compound; system; functional; remark; energy of mixing from Ge2S3Se and Ge2S3Te as such sheets [meV/atom]
Ge4S6TeSe; sheet; r²SCAN; doubtful; 1.931